Computed values

r2SCAN molecular dynamics gives the recoil ejection of Ga from the surface of GaAs(100)-(2×2), ending in As-S pairs (Ga given 9.38 eV along the outward surface normal, 3 Ga-As and 1 Ga-S bonds to the rest of the surface, Δz = 1.50 Å below the highest atom, 1.28 nm² cell, 0 K, single run) a greatest force pulling the Ga back of 3.89 eV/Å, a rise of the Ga at the greatest force of 0.78 Å, an angle of its flight from the normal (as the Ga comes clear) of 34 degrees, a kinetic energy of its lateral motion (as the Ga comes clear) of 0.53 eV, a kinetic energy of the slab (as the Ga comes clear) of 0.70 eV and a largest displacement in the slab (as the Ga comes clear) of 1.71 Å.